First-principles data

Compound, Symmetry, Functional, "Optical dielectric constant (real part, 633 nm)", ε2 at 633 nm
ordered CaGa₀.₇₅Al₀.₂₅, Pmm2, DFT (r2SCAN), -6.1, 15
CuNiLa, Pmma, DFT (r2SCAN), -5.5, 20
ScHCl, R3̄m, r2SCAN+rVV10, 3.5, 8.7
PtAsS, Pca2₁, DFT (r2SCAN), 8.9, 7.4
YNi4As, Cmmm, DFT (r2SCAN), -7.3, 14
BiZn₄Au₅, P4/mmm, DFT (r2SCAN), -22, 24
rhombohedral Ni₃Se₂, R32, DFT (r2SCAN), -8.5, 16
BaSrCa2In2, P-3m1, DFT (r2SCAN), -6.5, 16
InAgCoLa₂, P4/mmm, DFT (r2SCAN), -4.6, 14
PdS2, Pnnm, DFT (r2SCAN), 0.47, 5.3
YRhAgAu, Pmmm, DFT (r2SCAN), 1.0, 25
SrRhPdGa2, I-4m2, DFT (r2SCAN), -8.9, 20
AuAg₂F, P4/mmm, DFT (r2SCAN), 0.96, 1.9
SnRhTa₆, Pm3̄, DFT (r2SCAN), -11, 40
CuMo₅Nb₆, Immm, DFT (r2SCAN), -9.7, 32
MoWTa, Fmm2, DFT (r2SCAN), -3.6, 24
Al₄IrYGe₂, R3̄m, DFT (r2SCAN), 10, 30
SnScY₂C, P4/mmm, DFT (r2SCAN), 7.1, 16
AlGa₃Pd₂Sc₂, Cm, DFT (r2SCAN), -1.3, 20
Sc₈CSe₄S₃, R3̄m, DFT (r2SCAN), -0.97, 5.4
Al₇Hf, Fm3̄m, DFT (r2SCAN), -27, 20
Pd₃NiY₂Ge₄, P4̄m2, DFT (r2SCAN), -6.2, 11
Sr2Ni4Sb3As, P-4m2, DFT (r2SCAN), -3.2, 8.9
BaNiZrS3, Cmcm, DFT (r2SCAN), 7.3, 11
In₁₂PdY₄, Im3̄m, DFT (r2SCAN), -12, 31
ZrP2, P4/nmm, DFT (r2SCAN), 14, 22
PtCu2Zn6, P-3m1, DFT (r2SCAN), -14, 16
Ca3PdN, Pm-3m, DFT (r2SCAN), 9.7, 10
Ga₂Zn₉Y₃, Immm, DFT (r2SCAN), -6.4, 21
IrZn4, I4/m, DFT (r2SCAN), 1.4, 22
Bi₃Ca₄, I4̄3d, r2SCAN+rVV10, 11, 1.4
MgZr2Ru5Si2, P4/mbm, DFT (r2SCAN), 9.5, 22